{"compound": "LuNiIn2 intermetallic", "space_group": "#63", "method": "HLE17", "DOS within ~0.2 eV of E_F [states/eV per atom]": 0.399}
{"compound": "Ni3CuAl2 intermetallic", "space_group": "#156", "system": "-1.2% (11-20) biaxial strain", "method": "PBEsol", "DOS within ~0.2 eV of E_F [states/eV per atom]": 0.685, "strain energy per atom [meV atom⁻¹]": 3.148, "average in-plane stress (tensile positive) [GPa]": -3.587}
{"compound": "nickel oxide (Ni3O4)", "space_group": "#65", "method": "MS-PBEl", "DOS within ~0.2 eV of E_F [states/eV per atom]": 0.817}
{"compound": "Hf4WCN4", "space_group": "#107", "method": "MS0", "DOS within ~0.2 eV of E_F [states/eV per atom]": 0.327}